Task: estimate the HSE06 at r2SCAN's lattice result for the complex formed by N substituting for O and Sr substituting for Hf (NO–SrHf) in monoclinic hafnia (charge state -1, 3-fold coordinated O site, C1 symmetry).
Answer: nitrogen–oxygen bond distance in the defect center 1.510 Å

Q: What does r2SCAN give for interstitial N in alpha-Al2O3 in R-3c (charge 0, C1 symmetry)?
A: The nitrogen–oxygen bond distance in the defect center is 1.328 Å and the total magnetic moment (spin contribution) is 1 μ_B.

Q: What does HSE06 at r2SCAN's lattice give for a N interstitial defect (N_i) in HZO (HfZrO4) in Pc (orthorhombic (polar), (001) planes occupied alternately by Hf and Zr, defect charge -1, O site with CN = 3, C1 local symmetry)?
A: The nitrogen–oxygen bond distance in the defect center is 1.449 Å.

Task: estimate the r2SCAN result for N on O's site next to Zn on In's site in bixbyite In2O3 in Ia-3 (charge +1, C1 symmetry).
Answer: nitrogen–oxygen bond distance in the defect center 1.391 Å and total magnetic moment (spin contribution) 1 μ_B

Task: estimate the HSE06 at r2SCAN's lattice result for the complex formed by Al substituting for Ga and N substituting for O (AlGa–NO) in IGZO (InGaZnO4) in P2/m (ordered rows of Ga and Zn, defect charge +2, C1 (pseudo-Cs) symmetry) (remark: the defect has a further local mode, which wasn't calculated).
Answer: nitrogen–oxygen bond distance in the defect center 1.363 Å and mean separation of the defect's aluminum atom from 3 neighbouring oxygen atoms 1.776 Å

Task: estimate the PBEsol at r2SCAN's lattice result for the complex formed by Ge substituting for La and N substituting for O (GeLa–NO) in hexagonal lanthana in P-3m1 (charge state +2, 4-fold coordinated O site, C1 symmetry) (remark: further local modes may be missing).
Answer: nitrogen–oxygen bond distance in the defect center 1.489 Å

Q: What does RPBE at r2SCAN's lattice give for the complex formed by Mg substituting for Si and N substituting for O (MgSi–NO) in quartz (silica) in P3_221 (defect charge +2, C1 point symmetry)?
A: The d_min(N–O) at the defect is 1.274 Å.

Task: estimate the r2SCAN result for a N interstitial defect (N_i) in monoclinic gallium(III) oxide (defect charge +2, C1 point symmetry).
Answer: d_min(N–O) at the defect 1.296 Å and total magnetic moment (spin contribution) 1 μ_B